- Al7P6As in Cm: PBEsol lowest optical-branch frequency at the BZ center (negative for an imaginary mode) 84.79 cm⁻¹
- Mg4SiGe in P4/mmm, -1.5% [100] uniaxial strain: PBE lowest optical-branch frequency at the BZ center (negative for an imaginary mode) 135.8 cm⁻¹
- In3PAs2 in Pmm2: r²SCAN lowest optical-branch frequency at the BZ center (negative for an imaginary mode) 42.44 cm⁻¹
- VWO5 in Amm2: SevenNet-0 (machine-learned potential) lowest optical-branch frequency at the BZ center (negative for an imaginary mode) -406.6 cm⁻¹
- YCuOS in Pmm2: PBE lowest optical-branch frequency at the BZ center (negative for an imaginary mode) 75.07 cm⁻¹
- Pb2SSe in R-3m, +4.5% (0001) biaxial strain, out-of-plane dimension fixed: PET-MAD-S 1.6 (machine-learned potential) lowest optical-branch frequency at the BZ center (negative for an imaginary mode) -58.67 cm⁻¹
- cubic barium zirconium oxide: PBE lowest optical-branch frequency at the BZ center (negative for an imaginary mode) 98.99 cm⁻¹, average high-frequency dielectric constant 4.877; vs expt.: electronic permittivity = 4
- Sn3Si2C3 in Amm2: PBE lowest optical-branch frequency at the BZ center (negative for an imaginary mode) -77.79 cm⁻¹
- rutile titanium(IV) oxide in P4_2/mnm, under biaxial strain of -1.5% in the (001) plane: Buckingham (force field) lowest optical-branch frequency at the BZ center (negative for an imaginary mode) 115.3 cm⁻¹
- InGa3SeS3 in P3m1, under biaxial strain of -0.8% in the (0001) plane: PBE+D3(BJ) lowest optical-branch frequency at the BZ center (negative for an imaginary mode) 20.16 cm⁻¹
- LuAgF4 in R-3m: SevenNet-0 (machine-learned potential) lowest optical-branch frequency at the BZ center (negative for an imaginary mode) 53.94 cm⁻¹
- Ag3Cu2NiSn2 in Pmm2: PBEsol lowest optical-branch frequency at the BZ center (negative for an imaginary mode) 45.71 cm⁻¹
- Zn2HfTiO6 in C2/m: MACE-MPA-0 (machine-learned potential) lowest optical-branch frequency at the BZ center (negative for an imaginary mode) -209.2 cm⁻¹
- BaPbH6 in R-3m: WC lowest optical-branch frequency at the BZ center (negative for an imaginary mode) -163.7 cm⁻¹
- lanthanum scandium oxide in P6_3/mmc, ε = +3% along [0001], all other strain components zero: PBEsol lowest optical-branch frequency at the BZ center (negative for an imaginary mode) 74.39 cm⁻¹, average high-frequency dielectric constant 4.468
- Pb3Ta2O8 in C2: PET-OMAD-S (machine-learned potential) lowest optical-branch frequency at the BZ center (negative for an imaginary mode) 29.09 cm⁻¹
- InGaP2 in P-4m2, lattice parameters set to InGaAs2 values: r²SCAN lowest optical-branch frequency at the BZ center (negative for an imaginary mode) 89.63 cm⁻¹
- Ga2NP in P3m1, ε = +2.4% along [0001], all other strain components zero: r²SCAN lowest optical-branch frequency at the BZ center (negative for an imaginary mode) 100.2 cm⁻¹
- MoWS4, sheet, +3% equibiaxial in-plane strain: GFN1-xTB (tight binding) lowest optical-branch frequency at the BZ center (negative for an imaginary mode) 108.9 cm⁻¹
- CaF2-type cobalt disilicide, under biaxial strain of -0.5% in the (111) plane: LDA lowest optical-branch frequency at the BZ center (negative for an imaginary mode) 349.5 cm⁻¹
- Cu2OSe in P-4m2: PBE lowest optical-branch frequency at the BZ center (negative for an imaginary mode) 124.6 cm⁻¹
- BSb, sheet, +1% biaxial strain in its plane: PBE lowest optical-branch frequency at the BZ center (negative for an imaginary mode) 89.70 cm⁻¹
- hexagonal close-packed columbium: LDA lowest optical-branch frequency at the BZ center (negative for an imaginary mode) -71.29 cm⁻¹
- Al2AsSb in P3m1, lattice parameters set to Ga2AsSb values: MACE-MPA-0 (machine-learned potential) lowest optical-branch frequency at the BZ center (negative for an imaginary mode) 63.13 cm⁻¹